DFT results

Task: estimate the r²SCAN result for NaSr₂Ta₃O₉ (space group No. 165).
Answer: D_calc 7.68 g/cm³, energy above the convex hull of competing phases 24 meV per atom, cohesive energy E_c 6.68 eV per atom and electronic density of states at the Fermi level N(E_F) 0.19 per eV per atom

Task: estimate the r2SCAN+rVV10, without spin-orbit coupling, at 300 K result for WTeSe (space group No. 186).
Answer: DOS effective mass of electrons m_de 1.63 m₀ and hole density-of-states effective mass 0.98 m₀

Task: estimate the r²SCAN result for K₃Sb₇O₉S₃ (space group No. 173).
Answer: D_calc 3.94 g/cm³, energy above the convex hull of competing phases 3 meV per atom and cohesive energy E_c 3.83 eV per atom

Q: What does r²SCAN give for Sc₄Zr₃O₁₂ (space group No. 2)?
A: The shear elastic modulus is 79 GPa and the E is 209 GPa.

Task: estimate the r2SCAN+U result for Ni₃Pt₃Rh₄Ir₂O₁₈ (space group No. 55).
Answer: D_calc 9.35 g/cm³, energy above the convex hull of competing phases 54 meV per atom and electronic density of states at the Fermi level N(E_F) 0.43 per eV per atom

Q: What does GGA-PBEsol give for a (0001) slab of HfZrBe₄ (space group No. 191)?
A: The specific surface energy is 2.38 J m-2.

Task: estimate the phonons alone in r2SCAN, at 300 K result for Sc₃Mg₁₀N₂ (space group No. 166) (spin-orbit: if heavy).
Answer: phonon-limited electrical resistivity at 300 K (r2SCAN, including any spin-orbit correction) 14.64 uOhm cm and r2SCAN electron mean free path at 300 K, including any spin-orbit correction 13.9 nm

Task: estimate the r2SCAN+rVV10 result for Ca₄SnTe₅ (space group No. 129).
Answer: compression modulus 43 GPa

Q: What does r²SCAN give for Sc₂Tc₃Si (space group No. 194)?
A: The enthalpy of formation is -0.52 eV per atom.

Task: estimate the r²SCAN result for a (131) slab of Ir₂Pt₆BeSi₃ (space group No. 65).
Answer: specific surface energy 2.12 J m-2

Q: What does r²SCAN give for BeSi₂C₂ (space group No. 156)?
A: The D_calc is 2.84 g/cm³ and the cohesive energy E_c is 5.59 eV per atom.

Q: What does r²SCAN give for a (110) slab of Ba₂AlNbO₆ (space group No. 225)?
A: The specific surface energy is 1.13 J m-2.

Q: What does HSE give for CaSiTeO₆ (space group No. 149)?
A: The calculated band gap is 5.64 eV.

Q: What does r2SCAN+U give for K₇Ba₅Cu₇O₁₂ (space group No. 8)?
A: The energy above the convex hull of competing phases is 14 meV per atom.

Task: estimate the r2SCAN+U result for Mg₃Mn₅O₄(BO₃)₄ (space group No. 1) (remark: the magnetic order is undecided).
Answer: largest site-resolved magnetic moment 4.08 μB, saturation magnetic polarisation J_s 0.21 T and energy gain of the FM state over the most stable alternative spin configuration -23 meV per magnetic atom

Q: What does a calculation of effective masses (r2SCAN on HSE06's structure, without spin-orbit coupling) give for Hf2ON2 (space group P1)?
A: The separation ΔE between the top valence band and the next lower band at the hole band edge is 0.34 eV.

Task: estimate the AMSET without the carriers' screening of phonons (r2SCAN's bands fitted to HSE06's, with spin-orbit coupling) result for Ag₂MgSiTe₄ (space group No. 121) (temperature: 600, bands: hse06, carriers: electrons, doping: 19).
Answer: AMSET electron drift mobility at T = 600 K 122 cm²/Vs, AMSET-calculated n-type mobility at 600 K along the axis with the second-highest mobility 127 cm²/Vs, relative contribution of polar optical phonons to electron scattering in the pure crystal at 600 K 90 %, polar optical phonon scattering rate of electrons in the pure crystal at 600 K 47.1 per ps, μ_e (n = 10¹⁹ cm⁻³, 600 K, AMSET) 74 cm²/Vs and n-type electrical conductivity from AMSET at a carrier density of 10¹⁹ cm⁻³ and T = 600 K 119 S/cm

Task: estimate the HSEsol result for SiAs₁₂O₂₀ (space group No. 82).
Answer: magnetic moment 0.00 μ_B/atom

Task: estimate the r²SCAN result for MgGa2O4 (space group P4122).
Answer: shear elastic modulus 101 GPa and E 259 GPa

Q: What does Boltzmann equation in PET-OMat, on a structure that the potential relaxed and DFT didn't give for CsNiO2 (space group C2/m) (temperature: 300)?
A: The mean frequency-normalised phonon linewidth at 300 K from MLIP-based Boltzmann transport is 7.40 %, the relative coherence contribution to the lattice thermal conductivity at 300 K (BTE, machine-learned potential) is 7.67 %, the relative contribution of four-phonon processes to the scattering of heat-carrying modes at 300 K, from the Boltzmann transport equation with a machine-learned potential is 17.4 % and the MFP below which phonons contribute 50% of κ_lat at 300 K (ML potential, BTE) is 6.0 nm.

Task: estimate the G0W0 from r2SCAN result for Hf₇TiO₁₆ (space group No. 1).
Answer: hole complexity factor (G0W0) 1.4, G₀W₀ quasiparticle hole mass in the direction of smallest mass 1.24 m₀, G0W0 hole effective mass along the heaviest direction 7.03 m₀, assured Fermi surface complexity factor for holes from G0W0 1.4 and assured hole DOS mass m_dh from single-shot GW 2.62 m₀

Q: What does r²SCAN give for Sc₄O₅ (space group No. 87)?
A: The electron-phonon resistivity at 300 K is 30.1 uOhm cm.

Task: estimate the r²SCAN result for a (311) slab of Y₂RuB₆ (space group No. 55).
Answer: specific surface energy 2.35 J m-2

Task: estimate the r²SCAN result for the (311) surface of Bi4WO8Te (space group Pnc2).
Answer: specific surface energy 0.54 J m-2

Task: estimate the r2SCAN+rVV10 result for delafossite CuScO₂ (space group No. 166).
Answer: D_calc 4.63 g/cm³, energy above the convex hull of competing phases 25 meV per atom and cohesive energy E_c 6.13 eV per atom

Q: What does r²SCAN give for Nd₂MoO₆ (space group No. 15)?
A: The compression modulus is 112 GPa.

Q: What does r²SCAN give for DyTaN2 (space group P63/mmc) (remark: 4f moments left out)?
A: The magnetic moment is 0.00 μ_B/atom.

Q: What does DD-r2SCANH with spin-orbit coupling give for CaBi₂O₄ (space group No. 12)?
A: The calculated band gap is 3.48 eV.

Task: estimate the r2SCAN+rVV10 result for Rb₂NiAs₂ (space group No. 63) (remark: without LO-TO splitting).
Answer: highest Γ-point phonon frequency 329 cm⁻¹

Q: What does r²SCAN give for zinc-blende BAs?
A: The D_calc is 5.19 g/cm³, the energy above the convex hull of competing phases is 22 meV per atom and the cohesive energy E_c is 4.61 eV per atom.
Experiment gives it a density of 5.22 g/cm³.

Q: What does r2SCANh give for Zn₁₀Si₉As₁₄P₂Te₄ (space group No. 5)?
A: The enthalpy of formation is -0.31 eV per atom.

Q: What does r2SCAN+U give for a (01-12) slab of FeAl₃O₆ (space group No. 146)?
A: The specific surface energy is 1.74 J m-2.